Simulation summary

With PET-OMAD-S (machine-learned potential), we obtain for Ti₄C₂SiSn (P6̄m2, hexagonal) an arithmetic mean of the Voigt and Reuss shear moduli of 99.35 GPa, an E_VRH of 243.6 GPa, an elastic tensor component C11 of 266.7 GPa, an elastic tensor component C12 of 88.18 GPa, an elastic tensor component C13 of 87.28 GPa and an elastic tensor component C33 of 273.1 GPa.
With GGA-PBEsol, we obtain for B4NPAs2 (P-4m2) (remark: without LO-TO splitting) a highest phonon wavenumber at q = 0 (without LO–TO splitting) of 830 cm-1.
With optB88-vdW, we obtain for SnTeS₄ (P2/m, monoclinic) (remark: without LO-TO splitting) a highest phonon wavenumber at q = 0 (without LO–TO splitting) of 306 cm-1.
With r²SCAN, we obtain for IrPt3 (P4/mmm) a volume per atom of 15.1 Å^3/atom.